Simulation summary

PET-MAD-S 1.6 (machine-learned potential) run on TaW2Mo3 (P4/mmm) finished: volume = 16 Å³ per atom
HSE12s run on InSbSeTe2 (C2/m) finished: theoretical smallest direct gap = 0.287 eV
hybrid DFT (HSE06) run on YScIn2N4 (I4/mmm), at 8 GPa finished: theoretical band gap = 1.3 eV
hybrid DFT (HSE06) run on MgAgAs-type ScAuSn, P = 4 GPa finished: theoretical band gap = 0.3 eV
hybrid DFT (HSE06) run on CsBiS2 (R-3m) finished: theoretical smallest direct gap = 2.390 eV [observed: CsBiS2 (β, CsSbS2 type, P21/c): band gap = 1.43 eV]
DFT (r2SCAN) run on ordered Na0.75Li1.25Te (P-43m) finished: volume = 27 Å³ per atom
r2SCAN+D4+SOC run on GaAlN2 (Pmn21) finished: theoretical smallest direct gap = 3.451 eV
DFT-PBEsol run on YLuTa2O8 (C2) finished: hole mass (harmonic mean over directions) = 1.817 m_e, shear modulus (Hill average) = 77.43 GPa, Young's modulus (Hill average) = 201.3 GPa, highest zone-centre vibration of the computed cell = 806.6 cm⁻¹, energy of mixing from YTaO4 and LuTaO4 in the C2/c structure = 0.921 meV/atom, Poisson's ratio (Hill average) = 0.300